{"formula": "Mn2ScZrS6", "sg": "R3", "xc": "DFT-r2SCAN", "n(Mn 3d) per atom summed over filled states": 5.2, "occupied Mn 3d band centre relative to EF [eV]": -3.38, "n(Sc 3d) per atom summed over filled states": 1.6, "n(Zr 4d) per atom summed over filled states": 2.5, "n(S 3p) per atom summed over filled states": 4.8, "occupied S 3p band centre relative to EF [eV]": -3.09}
{"formula": "SrAg6Sb2", "sg": "P4/mmm, no. 123", "xc": "DFT-r2SCAN", "⟨q_Bader⟩(Sr) [e]": 1.46, "⟨q_Bader⟩(Ag) [e]": -0.05, "⟨q_Bader⟩(Sb) [e]": -0.59}
{"formula": "CaCuCrS3", "sg": "P21/m, no. 11", "xc": "DFT-r2SCAN", "elastic constant C44 [GPa]": 37.5, "elastic constant C55 [GPa]": 36.9, "elastic constant C66 [GPa]": 52.6, "elastic constant C15 [GPa]": -10.3, "elastic constant C25 [GPa]": -3.2, "elastic constant C35 [GPa]": 10.0}
{"formula": "Ag4SO4", "sg": "I-42m, no. 121", "xc": "DFT-r2SCAN", "computed E_gap [eV]": 0.00}
{"formula": "Ba2CaSb2", "sg": "P21/c, no. 14", "xc": "DFT-HSE06", "computed E_gap [eV]": 1.91}
{"formula": "HgMnGa4S8", "sg": "P-4", "xc": "DFT-r2SCAN", "Vzz at the Mn nucleus [×10²¹ V/m²]": 2.47, "ηQ(Mn)": 0.00, "magnitude of the Mn quadrupole coupling constant [MHz]": 19.7, "Mn NQR frequency ν_NQR (highest line) [MHz]": 5.92}
{"formula": "ZrTi2Pd3", "sg": "P4/mmm, no. 123", "xc": "DFT-r2SCAN", "mean local plus induced spin moment per Ti atom [Bohr magnetons]": 0.77}
{"formula": "TaNb3Te8", "sg": "P-6m2", "xc": "r2SCAN+rVV10", "ΔEf [eV atom⁻¹]": -0.51}